{"formula": "MgZr₄InC₂", "sg": "#187", "case": "neutral antisite magnesium on the zirconium sublattice (site 2 of 2), 32-atom host supercell", "xc": "r2SCAN", "density of states within about 0.4 eV of the Fermi level [states/eV per atom]": 0.488}
{"formula": "Ti₂FeIr", "sg": "#225", "case": "nickel incorporated on the iron sublattice, 1 out of 8", "xc": "PBEsol", "density of states within about 0.4 eV of the Fermi level [states/eV per atom]": 0.770, "largest spin moment on one atom [μB]": 1.206}
{"formula": "HfTaNb", "sg": "#156", "case": "vanadium incorporated on the niobium sublattice, 1 out of 9", "xc": "HSE06", "density of states within about 0.4 eV of the Fermi level [states/eV per atom]": 0.978}
{"formula": "TiCuAl₆", "sg": "#123", "case": "neutral boron interstitial, 32-atom host supercell", "xc": "SCAN", "density of states within about 0.4 eV of the Fermi level [states/eV per atom]": 0.468}
{"formula": "Fe₈Pt₇Sb", "sg": "#12", "case": "dopants on mutually distant sites", "xc": "r2SCAN", "density of states within about 0.4 eV of the Fermi level [states/eV per atom]": 0.533, "spin polarisation near the Fermi level [%]": -54.59, "net spin moment of the cell [μB]": 53.7, "largest spin moment on one atom [μB]": 3.241, "interaction energy of the pair (negative for attraction) [eV]": 0.065}
{"formula": "Zr₈C₄O", "sg": "#115", "case": "silicon incorporated on the carbon sublattice (site 3 of 3), 1 out of 8", "xc": "LDA", "density of states within about 0.4 eV of the Fermi level [states/eV per atom]": 0.580}
{"formula": "VNi₂Zn", "sg": "#123", "xc": "PBEsol", "density of states within about 0.4 eV of the Fermi level [states/eV per atom]": 0.704}
{"formula": "YCu3Al2", "sg": "Cmcm", "case": "Lu substituting for Y, 1 in 4", "xc": "PBEsol", "density of states within about 0.4 eV of the Fermi level [states/eV per atom]": 0.432}
{"formula": "TaMoN", "sg": "P4/nmm", "case": "Na substituting for Ta, 1 in 8", "xc": "r2SCAN", "density of states within about 0.4 eV of the Fermi level [states/eV per atom]": 0.293}
{"formula": "Heusler NbRu₂Al", "case": "bismuth incorporated on the niobium sublattice, 1 out of 8", "xc": "r2SCAN", "density of states within about 0.4 eV of the Fermi level [states/eV per atom]": 0.066}
{"formula": "Mg7Pt2Au2", "sg": "Imm2", "case": "Li substituting for Mg (next to 1 Au, 8 Mg and 3 Pt), 4.76% Li", "xc": "HSE12", "density of states within about 0.4 eV of the Fermi level [states/eV per atom]": 0.261}
{"formula": "Hf₂InN", "sg": "#194", "case": "neutral carbon interstitial, 32-atom host supercell", "xc": "r2SCAN", "density of states within about 0.4 eV of the Fermi level [states/eV per atom]": 0.322}